{"compound": "anatase TiO2", "space_group": "I41/amd", "system": "Bi on Ti's site, net spin 1 μB at charge 0 and 0 μB at charge -1", "method": "r²SCAN", "remark": "one charge is never the lowest (negative U); this method missed its lab check", "trap level Et − Ev (-1/0) [eV]": 1.69, "trap depth Ec − Et (-1/0) [eV]": 0.84}
{"compound": "As2Se3", "space_group": "C2/m", "system": "Pb on As's site, on the 4i site with 3 Se neighbours at a mean 2.47 Å", "method": "r²SCAN+rVV10 with HSE06 band edges + a hydrogenic model with r²SCAN's band mass", "remark": "spin-orbit coupling matters here, and is left out; this method missed its lab check", "trap level Et − Ev (-1/0) [eV]": 0.00, "trap depth Ec − Et (-1/0) [eV]": 1.06}
{"compound": "wurtzite GaN", "system": "vacancy–Mn defect pair (V_Ga–Mn_Ga), lowest-energy configuration for each charge state", "method": "DD-r²SCAN", "remark": "the spin is unsure; not checked against measurements", "trap level Et − Ev (-1/0) [eV]": 1.74, "pressure coefficient of ε(0/-1) − EV [meV/GPa]": -4, "pressure coefficient of the depth of the (0/-1) charge transition level below the conduction band edge [meV/GPa]": 41}
{"compound": "zincblende InP", "system": "W incorporated on the In sublattice, net magnetization 2 μB (q = +1), 1 μB (q = 0)", "method": "DD-r²SCAN", "trap level Et − Ev (0/+1) [eV]": 1.26, "trap depth Ec − Et (0/+1) [eV]": 0.22}
{"compound": "HfSiO4", "space_group": "I41/amd", "system": "vanadium (V, which isn't a vacancy) on Hf's site, net spin 1 μB at charge 0 and 2 μB at charge -1", "method": "HISS", "remark": "this method missed its lab check", "trap level Et − Ev (-1/0) [eV]": 2.62, "trap depth Ec − Et (-1/0) [eV]": 5.59}
{"compound": "ordered AlSb0.5As0.5", "space_group": "#115", "system": "interstitial Mo atom, alloy with an ordered atomic arrangement", "method": "r²SCAN+rVV10 with HSE06 band edges", "remark": "a lower state may be missing; spin-orbit coupling matters here, and is left out; less sure for a partly filled d or f shell; a charge may not be stable", "trap level Et − Ev (+1/+2) [eV]": 0.23, "trap depth Ec − Et (+1/+2) [eV]": 1.10}
{"compound": "ordered Mg0.5Zn0.5Se", "space_group": "#115", "system": "interstitial Al atom, alloy with an ordered atomic arrangement", "method": "DD-RSH-CAM", "remark": "a lower state may be missing; this method missed its lab check", "trap level Et − Ev (+1/+3) [eV]": 2.27, "trap depth Ec − Et (+1/+3) [eV]": 1.48}
{"compound": "A-La2O3", "system": "Hf incorporated on the La sublattice, spin state with total moment 1 μB for defect charge 0 and 0 μB for defect charge -1, metastable form of the defect at charge 0", "method": "r²SCAN", "remark": "one charge is never the lowest (negative U); this method missed its lab check", "trap level Et − Ev (-1/0) [eV]": 4.08, "trap depth Ec − Et (-1/0) [eV]": 0.14}
{"compound": "diamond-cubic Ge", "system": "O–vacancy defect pair (O_i–V_Ge), net magnetization 0 μB (q = 0), 1 μB (q = -1)", "method": "DD-r²SCAN", "trap level Et − Ev (-1/0) [eV]": 0.25, "trap depth Ec − Et (-1/0) [eV]": 0.46}
{"compound": "4H-SiC", "space_group": "P63mc", "system": "Cl on C's site next to vanadium (V, which isn't a vacancy) on Si's site, on the quasi-cubic site of C and the quasi-cubic site of Si, net spin 3 μB at charge +1 and 2 μB at charge 0", "method": "HSE06", "remark": "the spin is unsure; depends on the cell's size", "trap level Et − Ev (0/+1) [eV]": 2.67, "trap depth Ec − Et (0/+1) [eV]": 0.47}
{"compound": "ZrSiO4", "space_group": "I41/amd", "system": "interstitial Pd", "method": "r²SCAN with HSE06 band edges", "remark": "a lower state may be missing; less sure for a partly filled d or f shell; the host's gap may be too narrow", "trap level Et − Ev (+1/+2) [eV]": 2.34, "trap depth Ec − Et (+1/+2) [eV]": 4.11, "trap level Et − Ev (0/+1) [eV]": 3.41, "trap depth Ec − Et (0/+1) [eV]": 3.04, "trap level Et − Ev (-2/0) [eV]": 5.35, "trap depth Ec − Et (-2/0) [eV]": 1.09}
{"compound": "ordered PbZr0.5Ti0.5O3", "space_group": "#160", "system": "Mn incorporated on the Zr sublattice", "method": "r²SCAN with HSE06 band edges", "remark": "not converged with the cell's size; less sure for a partly filled d or f shell; a charge may not be stable; the host's gap is unsure; this method missed its lab check", "trap level Et − Ev (+2/+3) [eV]": 0.24, "trap depth Ec − Et (+2/+3) [eV]": 3.64}
{"compound": "Ga7AlAs8", "space_group": "F-43m", "system": "Ta on Ga's site, an ordered alloy, on the 4a site with 4 As neighbours at a mean 2.46 Å", "method": "G0W0@r²SCAN + r²SCAN relaxation energies", "remark": "spin-orbit coupling matters here, and is left out; less sure for a partly filled d or f shell; a charge may not be stable; not converged with the cell's size; not checked against measurements", "trap level Et − Ev (+1/+2) [eV]": 0.38}
{"compound": "α-quartz SiO2", "space_group": "P3221", "system": "Al on Si's site next to interstitial F, net spin 1 μB at charge +1 and 0 μB at charge 0", "method": "HISS", "remark": "the same atoms are lower as another defect; this method missed its lab check", "trap level Et − Ev (0/+1) [eV]": 0.60, "trap depth Ec − Et (0/+1) [eV]": 8.37}
{"compound": "diamond cubic Si", "system": "Cd at a substitutional site, net magnetization 1 μB (q = -1), 0 μB (q = -2)", "lab value": "Si (Fd-3m): defect level above the valence band 0.55 eV (for Cd, double acceptor, (0/-), substitutional), defect level below the conduction band 0.45 eV (for Cd, double acceptor, doubly charged level)", "method": "HSE06", "trap level Et − Ev (-2/-1) [eV]": 0.81, "trap depth Ec − Et (-2/-1) [eV]": 0.33}
{"compound": "2H-MoSe2", "system": "Cd incorporated on the Mo sublattice", "method": "HSE06", "trap level Et − Ev (-1/0) [eV]": 0.21, "trap depth Ec − Et (-1/0) [eV]": 1.20}
{"compound": "Cu2O", "space_group": "#224", "system": "Rh incorporated on the Cu sublattice", "method": "HSE06", "remark": "spin-orbit coupling matters here, and is left out; less sure for a partly filled d or f shell", "trap level Et − Ev (0/+1) [eV]": 0.43, "trap depth Ec − Et (0/+1) [eV]": 1.60, "trap level Et − Ev (-1/0) [eV]": 1.52, "trap depth Ec − Et (-1/0) [eV]": 0.51}
{"compound": "monoclinic HfO2", "space_group": "P21/c", "system": "In on Hf's site next to Lu on Hf's site, net spin 0 μB at charge 0 and 1 μB at charge -1", "method": "DD-r²SCAN", "remark": "one charge is never the lowest (negative U)", "trap level Et − Ev (-1/0) [eV]": 1.85, "trap depth Ec − Et (-1/0) [eV]": 4.73}
{"compound": "orthorhombic Sb2Se3", "space_group": "Pnma", "system": "Li on Sb's site, on the 4c site with 6 Se neighbours at a mean 2.95 Å", "method": "r²SCAN+rVV10 with HSE06 band edges", "trap level Et − Ev (-2/0) [eV]": 0.37, "trap depth Ec − Et (-2/0) [eV]": 1.04}
{"compound": "2H-MoS2", "space_group": "P63/mmc", "system": "Cl on S's site, net spin 0 μB at charge +1 and 1 μB at charge 0", "method": "r²SCAN", "remark": "this method missed its lab check", "trap level Et − Ev (0/+1) [eV]": 0.69, "trap depth Ec − Et (0/+1) [eV]": 0.30}
{"compound": "K adatom defect in free-standing monolayer GaSe", "method": "r²SCAN+rVV10", "remark": "a shallow level, mostly set by the cell's size; depends on the cell's size; such values missed their lab check", "trap level Et − Ev (0/+1) [eV]": 2.22, "trap depth Ec − Et (0/+1) [eV]": 0.37, "defect level ε(+1/0) with respect to the vacuum level [eV]": -3.86}
{"compound": "ordered In0.25Al0.75P", "space_group": "#215", "system": "Hf incorporated on the Al sublattice, alloy with an ordered atomic arrangement", "method": "HSE06", "remark": "spin-orbit coupling matters here, and is left out; less sure for a partly filled d or f shell; the host's gap may be too narrow; this method missed its lab check", "trap level Et − Ev (0/+1) [eV]": 1.94, "trap depth Ec − Et (0/+1) [eV]": 0.46}
{"compound": "ordered Hf0.5Zr0.5O2", "space_group": "#7", "system": "zirconium–oxygen divacancy (V_Zr–V_O), O site, CN = 2 Hf + 1 Zr, ⟨d⟩ = 2.11 Å, M = 1 μB (q = +1) and 0 μB (q = 0), metastable geometry for q = 0", "method": "HSE06", "trap level Et − Ev (0/+1) [eV]": 1.57, "trap depth Ec − Et (0/+1) [eV]": 4.05}
{"compound": "β-Si3N4", "space_group": "P63/m", "system": "P on Si's site next to a vacancy of N, on the N site with 3 Si neighbours at a mean 1.74 Å, net spin 0 μB at charge -2 and 1 μB at charge -3", "method": "HISS", "remark": "it has rearranged away from the named sites; this method missed its lab check", "trap level Et − Ev (-3/-2) [eV]": 4.50, "trap depth Ec − Et (-3/-2) [eV]": 2.12}
{"compound": "ordered GeSe0.75S0.25", "space_group": "#2", "system": "Sb incorporated on the Se sublattice, ordered alloy, Wyckoff position 2i, coordinated by 3 Ge at an average distance of 2.57 Å", "method": "HSE06", "remark": "may be too deep; not checked against measurements", "trap level Et − Ev (-1/0) [eV]": 0.36, "trap depth Ec − Et (-1/0) [eV]": 1.10}
{"compound": "P on W's site in free-standing monolayer 2H-WSe2", "method": "r²SCAN+rVV10", "remark": "such values missed their lab check", "trap level Et − Ev (0/+1) [eV]": 0.01, "trap depth Ec − Et (0/+1) [eV]": 1.69, "defect level ε(+1/0) with respect to the vacuum level [eV]": -5.34, "trap level Et − Ev (-1/0) [eV]": 0.89, "trap depth Ec − Et (-1/0) [eV]": 0.81, "defect level ε(0/-1) with respect to the vacuum level [eV]": -4.45}
{"compound": "YAG (Y3Al5O12)", "space_group": "Ia-3d", "system": "Rh on Y's site", "method": "DD-RSH-CAM", "remark": "less sure for a partly filled d or f shell; the host's gap may be too wide", "trap level Et − Ev (+1/+2) [eV]": 1.72, "trap depth Ec − Et (+1/+2) [eV]": 6.36, "trap level Et − Ev (0/+1) [eV]": 2.51, "trap depth Ec − Et (0/+1) [eV]": 5.57, "trap level Et − Ev (-1/0) [eV]": 3.43, "trap depth Ec − Et (-1/0) [eV]": 4.65}
{"compound": "zincblende BP", "space_group": "#216", "system": "Li incorporated on the B sublattice", "method": "DD-RSH-CAM", "trap level Et − Ev (0/+1) [eV]": 0.37, "trap depth Ec − Et (0/+1) [eV]": 1.58, "trap level Et − Ev (-1/0) [eV]": 0.63, "trap depth Ec − Et (-1/0) [eV]": 1.32, "trap level Et − Ev (-2/-1) [eV]": 1.21, "trap depth Ec − Et (-2/-1) [eV]": 0.74}
{"compound": "Co_i in Si-rich a-SiN:H with 13 at.% H", "system": "ground-state site in each structural model, averaged over models", "method": "r²SCAN", "remark": "not checked against measurements; the glass is a bond-switching model", "trap level Et − Ev (-1/+1) [eV]": 1.02}
{"compound": "InAlP2", "space_group": "P-4m2", "system": "vanadium (V, which isn't a vacancy) on In's site", "method": "DD-RSH-CAM", "remark": "less sure for a partly filled d or f shell; this method missed its lab check", "trap level Et − Ev (-1/0) [eV]": 1.57, "trap depth Ec − Et (-1/0) [eV]": 0.81}
{"compound": "ordered AlSb0.75As0.25", "space_group": "#215", "system": "Ti incorporated on the Al sublattice, alloy with an ordered atomic arrangement", "method": "r²SCAN+rVV10 with HSE06 band edges", "remark": "spin-orbit coupling matters here, and is left out; less sure for a partly filled d or f shell; this method missed its lab check", "trap level Et − Ev (0/+1) [eV]": 0.56, "trap depth Ec − Et (0/+1) [eV]": 0.86, "trap level Et − Ev (-1/0) [eV]": 1.22, "trap depth Ec − Et (-1/0) [eV]": 0.20}
{"compound": "InGaZnO4", "space_group": "P2/m", "system": "interstitial O next to interstitial O, with its cations ordered, net spin 1 μB at charge -1 and 0 μB at charge -2", "method": "r²SCAN", "remark": "one charge is never the lowest (negative U); the pair isn't bound at some charges; this method missed its lab check", "trap level Et − Ev (-2/-1) [eV]": 1.24, "trap depth Ec − Et (-2/-1) [eV]": 0.55}